bare Ru(0001), reaction [C2H5O]* + Ru(chd)(CO)3 → [C2H5O]Ru(chd)(CO)2* + CO (Ru(chd)(CO)3 = tricarbonyl(1,3-cyclohexadiene)ruthenium) at a full inhibitor layer of ethanol (bound by EtOH → C2H5O* + ½ H2; 5.7 per nm²), less one molecule per cell,, 1.57 nm² cell; optB88-vdW//r²SCAN+rVV10 (remark: not checked against measurements; a spectator ligand has slipped on or left its metal); energy of the adsorbed products relative to the separated reactants -1.81 eV; energy of the separated products relative to the separated reactants -0.01 eV
reaction MoO2(acac)2* + O* → MoO2(acac)* + CH3C(O)2CHC(CH3)O* on Mo(321), acac: acetylacetonate; RPBE//rev-vdW-DF2 (remark: this method puts whole depositions too far uphill); reaction energy with each species adsorbed separately -0.70 eV
amorphous SiO₂ with 4.1 OH/nm², reaction O-H* + Ru(EtCp)2 → O-Ru(EtCp)* + EtCpH (Ru(EtCp)2 = bis(ethylcyclopentadienyl)ruthenium) at a full inhibitor layer of (dimethylamino)trimethylsilane (bound by SiMe3(NMe2) + H* → SiC3H9* + C2H7N; 2.8 per nm²), 1.45 nm² cell; HSE06-D3(BJ)//r²SCAN+rVV10 (remark: not checked against measurements; one patch of a glass that a learned potential made; the slab has a lower form); energy of the adsorbed products relative to the separated reactants 3.06 eV; energy of the separated products relative to the separated reactants 2.65 eV
elementary step Rh(cyclo[C(CHCH₃)CHCHCHCH])(COD)* → Rh(COD)* + cyclo[C(CHCH₃)CHCHCHCH]* over Rh(111), cod: 1,5-cyclooctadiene; optB88-vdW//rev-vdW-DF2 (remark: this method puts whole depositions too far uphill); reaction energy with each species adsorbed separately -0.70 eV